Computed values

r2SCAN gives a (1 0 0)-oriented surface of Ir2Nd (space group Fd-3m) a WF of 3.69 eV.

r²SCAN+rVV10 gives a (0 0 1)-oriented surface of TiGe (space group Pnma) a WF of 4.18 eV.

r2SCAN predicts that the (102) surface of InGaTe (space group P21/m) has a WF of 4.07 eV.

r2SCAN predicts that a (10-17)-oriented surface of Cu4CaP2 (space group R-3m) has a WF of 4.23 eV.

r2SCAN gives a (10-13)-oriented surface of Mo4Nb3Ti2 (space group P-3m1) a WF of 4.56 eV.

r2SCAN predicts that a (0001)-oriented surface of Hf3SrN4 (space group P63/mmc) has a WF of 3.25 eV.

r²SCAN+rVV10 gives a (1 2 3)-oriented surface of Ga9Pd2Mg3 (space group Immm) a WF of 4.29 eV.

r2SCAN gives a (1 1 2)-oriented surface of IrNiZr (space group Imma) (spin polarisation off) a WF of 4.28 eV.

r2SCAN predicts that a (4 0 -1)-oriented surface of Ni3BaAs2 (space group C2/m) (spin polarisation off) has a WF of 3.87 eV.

r2SCAN gives a (1 0 0)-oriented surface of GdLaO2 (space group I41/amd) a WF of 2.87 eV.

r2SCAN predicts that a (1 0 1)-oriented surface of Ir2MgPr2 (space group Immm) has a WF of 2.88 eV.

r²SCAN+rVV10 gives a (1 3 0)-oriented surface of CrB-type vanadium monoboride a WF of 4.77 eV.

r2SCAN predicts that a (1 1 4)-oriented surface of Al2GaPd5 (space group I4/mmm) has a WF of 4.75 eV.

r2SCAN predicts that a (1 0 5)-oriented surface of Ac3P2S (space group Immm) has a WF of 2.29 eV.

r²SCAN+rVV10 gives a (01-18)-oriented surface of Hf2Y2N3 (space group R-3m) a WF of 2.79 eV.

r2SCAN predicts that a (2 1 1)-oriented surface of C15 Fe2Zr has a WF of 3.78 eV.